Cu on Ta's site in amorphous TaB2, mean over sites / PBEsol on r2SCAN geometries (remark: not checked against measurements; a learned potential made the glass; some hops end in hardly any well; some hops differ from the host atom's; sites were chosen for an easy hop of the host's atom) / vacancy-mechanism activation energy referenced to Ta self-diffusion, ΔEm − Eb with Eb positive for attraction: -1.46 eV
Al atom occupying an Ta site in amorphous Cu50Ta50, mean over sites / DFT (r2SCAN) (remark: this method missed its lab check; a learned potential made the glass; only 2 sites gave a value; sites were chosen for an easy hop of the host's atom) / vacancy-mechanism activation energy referenced to Ta self-diffusion, ΔEm − Eb with Eb positive for attraction: -0.10 eV